First-principles data

antiperovskite Mg₃NBi by GGA-PBEsol => directionally averaged hole effective mass (harmonic mean) 0.114 m_e, Hill-averaged shear modulus GH 58.25 GPa, isotropic Young's modulus in the Voigt–Reuss–Hill (VRH) scheme 140.0 GPa, elastic modulus C11 139.0 GPa, elastic modulus C12 48.00 GPa
Ca1 O5 Sr4 [I4/m] by r2SCAN+D3(BJ) => directionally averaged hole effective mass (harmonic mean) 0.901 m_e
Ba3 S1 Se2 [Immm] by PBEsol+D3(BJ) => directionally averaged hole effective mass (harmonic mean) 0.455 m_e, Hill-averaged shear modulus GH 26.09 GPa, isotropic Young's modulus in the Voigt–Reuss–Hill (VRH) scheme 66.15 GPa, Voigt-Reuss-Hill Poisson ratio ν_VRH 0.268, longitudinal sound velocity vl (polycrystalline) 4.038 km s⁻¹
S6 Sn2 Te1 [P3̄1m] by rVV10 => directionally averaged hole effective mass (harmonic mean) 0.780 m_e, Hill-averaged shear modulus GH 17.97 GPa, isotropic Young's modulus in the Voigt–Reuss–Hill (VRH) scheme 45.85 GPa, elastic modulus C11 100.6 GPa, elastic modulus C12 33.65 GPa, elastic modulus C13 16.22 GPa
Cd1 Cu2 Se2 Si1 Te2 [C2] by DFT-LDA => directionally averaged hole effective mass (harmonic mean) 0.136 m_e, Γ-point frequency of the computational cell's topmost phonon branch 384.9 cm⁻¹
F6 Li1 Mo1 Na2 [Fm3̄m] by r²SCAN (remark: doubtful) => directionally averaged hole effective mass (harmonic mean) 5.470 m_e
BiNbO₄ (bismuth orthoniobate) [C2/c] by r²SCAN => directionally averaged hole effective mass (harmonic mean) 0.753 m_e
Mg2 Pb2 S3 Se1 [Pmm2] by AM05 => directionally averaged hole effective mass (harmonic mean) 0.543 m_e